r²SCAN gives Ag2CdZn3In2S8 [P1] a bulk modulus of 65 GPa.